Ni₃As (I-4) by DFT (r2SCAN) -> Fermi-level density of states 0.51 per eV per atom
Rh₄Zn₂GaGe (P4/mmm) by DFT (r2SCAN) -> R(450 nm) 50 %, R(550 nm) 49 %, R(633 nm) 49 %, R(650 nm) 49 %
EuTiN₂ (Pmmn) by DFT (r2SCAN) -> R(450 nm) 30 %, R(550 nm) 26 %, R(633 nm) 23 %, R(650 nm) 23 %
SnN₂S₂ (C2/m) by r2SCAN+rVV10 -> occupation n_5s per Sn atom 1.2, mean energy of the filled tin 5s states measured from the valence band edge -7.36 eV, occupation n_5p per Sn atom 1.6, mean energy of the filled tin 5p states measured from the valence band edge -3.62 eV, occupation n_2p per N atom 3.0, mean energy of the filled nitrogen 2p states measured from the valence band edge -5.06 eV
WO₂F₂ (Pmc2₁) by r2SCAN+rVV10 -> E_f -2.6 eV per atom
SrAu (Pnma) by DFT (r2SCAN) -> ε1 at 633 nm -7.0, imaginary permittivity ε″ at 633 nm 7.6
LuPd₂Ge (Pnma) by DFT (r2SCAN) -> mean imaginary dielectric constant ε₂ due to interband transitions at wavelengths of 800 to 2500 nm 30
Sc₄N (C2/c) by DFT (r2SCAN) -> ρλ along the worst axis 49.8 ×10⁻¹⁶ Ω m²
Pr₂Mo₂C₃ (P2₁/c) by DFT (r2SCAN) -> imaginary part of the interband dielectric function at 3 eV 13, imaginary part of the interband dielectric function at 5 eV 11
MnFeSi (P-62m) by DFT (r2SCAN) -> nearest-neighbour Fe–Si distance 2.30 Å, nearest-neighbour Mn–Si distance 2.50 Å
NbNiB (Cmcm) by DFT (r2SCAN) -> calculated band-gap energy 0.0 eV
BaMgVF₆ (P-31c) by r2SCAN+U -> Ba-site Vzz -8.01 ×10²¹ V/m², ηQ(Ba) 0.00, unsigned quadrupole coupling constant (QCC) of Ba 45.7 MHz, max. NQR freq. (Ba) 22.9 MHz, Mg-site Vzz 0.20 ×10²¹ V/m², ηQ(Mg) 0.00
Y₃Rh₄Ga₂ (C2/m) by DFT (r2SCAN) -> average Bader volume of Y 15.8 Å3, average Bader volume of Rh 23.4 Å3, average Bader volume of Ga 16.9 Å3
Te₂Se (P-3m1) by r2SCAN+rVV10 -> occupation n_5s per Te atom 2.0, normalized first moment of the occupied Te 5s projected density of states about EF -11.65 eV, occupation n_5p per Te atom 3.8, normalized first moment of the occupied Te 5p projected density of states about EF -3.69 eV, occupation n_4p per Se atom 4.4, normalized first moment of the occupied Se 4p projected density of states about EF -2.95 eV
Ta₄GaC₂As (P-6m2) by DFT (r2SCAN) -> bulk modulus B0 216 GPa
Na₂CdFeCl₆ (P1) by r2SCAN+U -> magnetic moment per atom 0.0 μB/atom